LAK gives BaSn2O3 (Imma) a calculated direct gap Eg,dir of 1.167 eV.
MACE-MPA-0 (machine-learned potential) gives Cu2LiSi(110) surface (No. 225) (6.0 Å slab) a specific surface energy of 1.12 J m-2.
DFT-HSE06 gives ScAuZnIn (F-43m) (remark: doubtful) a DOS near EF (about ±0.2 eV) of 0.273 states/eV per atom and a ⟨vF⟩ of 9.250 10⁵ m/s.
DFT-HSE06 gives W substituting for Nb (next to 8 Nb) in Nb3Rh (P4/mmm) (1 in 24) a substitution energy of 0.22 eV.
PET-MAD-S 1.6 (machine-learned potential) predicts that CsGaSe2 (No. 15) has a shear modulus (VRH average) of 8.59 GPa, a VRH-averaged elastic modulus E of 21.46 GPa, a Hill-averaged Poisson ratio of 0.249, an isotropic aggregate VP of 2.441 km s⁻¹, a speed of sound (shear waves, polycrystal) of 1.411 km s⁻¹ and a θD from the mean sound velocity of 143.0 K.
OFR2 predicts that the Ga(Al) defect (next to 6 Al, 2 Ir and 5 Pd) in Al4IrPd3 (No. 146) (site fraction 1/16) (remark: doubtful: it includes the strain energy of another functional's geometry) has a substitution energy of 0.61 eV.
DFT-r2SCAN predicts that P3Tc2(100) surface (No. 12) (10.2 Å slab) has a specific surface energy of 1.28 J m-2.
HISS gives a (110) surface slab of B4CO4 (about 12 Å thick, orientation given in the ordered crystal's axes, with selenium in place of the outermost oxygen) a calculated direct gap Eg,dir of 3.050 eV.